PET-OMat-S (machine-learned potential) run on PtPd3Ge4 (space group Pm), neutral H interstitial, 32-atom cell, from the pure elements finished: defect formation energy = 0.93 eV
PBEsol run on WIrO₅ (space group #38), neutral vacant O site (Va_{O}) (next to 2 Ir and 1 W), 28-site supercell, all Δμ = 0 relative to the elemental phases (remark: doubtful: it includes the strain energy of another functional's geometry) finished: defect formation energy = 2.61 eV
PBE run on ordered Sn₀.₁₂₅Si₀.₃₇₅Ge₀.₅ (space group #25), neutral vacant Ge site (Va_{Ge}) (next to 2 Si and 2 Sn), 32-site supercell, all Δμ = 0 relative to the elemental phases finished: defect formation energy = 1.89 eV
r2SCAN+D3(BJ)-ATM run on ordered SnS₁.₂₅Te₀.₂₅Se₀.₅ (space group #8), neutral vacant S site (Va_{S}) (site 4 of 4), 24-site supercell, all Δμ = 0 relative to the elemental phases (remark: doubtful: it includes the strain energy of another functional's geometry) finished: defect formation energy = 1.78 eV
SevenNet-l3i5 (machine-learned potential) run on L12 FePd₃ (space group #221), neutral Fe on the Pd site (Fe_{Pd}), 32-atom cell, Fe-rich growth conditions finished: defect formation energy = 0.42 eV
WC run on Li7Pb2 (space group Cmmm), neutral Li-on-Pb antisite (next to 13 Li and 1 Pb), 36-atom cell, Pb-rich (remark: doubtful: it includes the strain energy of another functional's geometry) finished: defect formation energy = 1.70 eV
SCAN run on K3P (space group P63/mmc), neutral K vacancy (9-fold site), 24-atom cell, K-rich (remark: doubtful: it includes the strain energy of another functional's geometry) finished: defect formation energy = 1.05 eV
vdW-DF run on 6R-TaS₂, neutral vacant S site (Va_{S}) (site 3 of 4), 24-atom cell, S-rich growth conditions (remark: doubtful: it includes the strain energy of another functional's geometry) finished: defect formation energy = 3.23 eV
PBE run on Hf3TiO8 (space group I-42m), neutral O vacancy (4-fold site), 24-atom cell, from the pure elements (remark: doubtful: it includes the strain energy of another functional's geometry) finished: defect formation energy = 5.54 eV
PBEsol run on GeCrTe₃, neutral vacant Cr site (Va_{Cr}) in a sheet, 30-site supercell, all Δμ = 0 relative to the elemental phases finished: defect formation energy = 1.90 eV
PBEsol run on cubic diamond (C), neutral monovacancy (Va_{C}), 54-site supercell, all Δμ = 0 relative to the elemental phases (remark: doubtful: it includes the strain energy of another functional's geometry) finished: defect formation energy = 6.49 eV; vs measured: C (graphite, P63/mmc): vacancy formation energy = 7 eV
r2SCAN run on AlCl₃, neutral vacant Cl site (Va_{Cl}) in a sheet, 32-atom cell, Al-rich growth conditions finished: defect formation energy = 1.83 eV
PBEsol run on Ti₃NbO₈ (space group #65), neutral vacant O site (Va_{O}) (site 3 of 3), 24-site supercell, all Δμ = 0 relative to the elemental phases finished: defect formation energy = 5.37 eV
PBEsol run on ZnS (space group #119), neutral vacant S site (Va_{S}), (001) biaxial strain ε = -1%, 32-atom cell, S-rich limit finished: defect formation energy = 3.70 eV
PBE run on Zr2CSe (space group R-3m), neutral N interstitial, 28-atom cell, from the pure elements (remark: doubtful: it includes the strain energy of another functional's geometry) finished: defect formation energy = 1.10 eV
MACE-MPA-0 (machine-learned potential) run on Ga₃AsSb₂ (space group #8), neutral Sb on the As site (Sb_{As}), 30-site supercell, all Δμ = 0 relative to the elemental phases finished: defect formation energy = 0.32 eV
PBE run on Hg₂Cd₄SSe₅ (space group #8), neutral vacant Cd site (Va_{Cd}) (site 1 of 4), 36-site supercell, all Δμ = 0 relative to the elemental phases finished: defect formation energy = 3.01 eV
PBEsol run on ordered AlP₀.₂₅As₀.₂₅Sb₀.₅ (space group #1), neutral vacant P site (Va_{P}), 32-site supercell, all Δμ = 0 relative to the elemental phases finished: defect formation energy = 3.42 eV
AM05 run on AlSi₂TaO₈ (space group #119), neutral native O interstitial (Oᵢ), 24-site supercell, all Δμ = 0 relative to the elemental phases (remark: doubtful: it includes the strain energy of another functional's geometry) finished: defect formation energy = 2.63 eV
PET-OMAD-S (machine-learned potential) run on AlGa₂As₃ (space group #44), neutral vacant Ga site (Va_{Ga}), 30-site supercell, all Δμ = 0 relative to the elemental phases finished: defect formation energy = 3.27 eV
r2SCAN+SOC run on ThSi (space group #194), neutral vacant Th site (Va_{Th}), 32-atom cell, Si-rich growth conditions (remark: doubtful: it includes the strain energy of another functional's geometry) finished: defect formation energy = 4.87 eV
vdW-DF-cx run on Ge3Si3N8 (space group R3), neutral Ge vacancy, 28-atom cell, from the pure elements (remark: doubtful: it includes the strain energy of another functional's geometry) finished: defect formation energy = 8.40 eV
r2SCAN run on Ag₂Sr (space group #74), neutral vacant Sr site (Va_{Sr}), 24-atom cell, Sr-rich growth conditions (remark: doubtful: it includes the strain energy of another functional's geometry) finished: defect formation energy = 2.21 eV
MACE-MPA-0 (machine-learned potential) run on InGa2Al3P6 (space group Cm), neutral P vacancy (site 1 of 6), 36-atom cell, from the pure elements finished: defect formation energy = 1.94 eV